First-principles data

compound & space group & system & theory & formation energy [eV atom⁻¹] & lab value \\
\hline
Nb3Sb & Pm-3n & - & r2SCAN meta-GGA & -0.36 & - \\
LuLa$_{3}$O & Pm$\bar{3}$m & - & r²SCAN+D3(BJ)-ATM & -1.25 & - \\
chalcopyrite-type zinc silicon phosphide & - & - & PET-OMAD-S+D3(BJ) (machine-learned potential) & -0.29 & formation enthalpy = -123.9 kJ/mol \\
LaYCd$_{6}$ & P4/mmm & 3/3 superlattice & GGA-PBEsol & -0.32 & - \\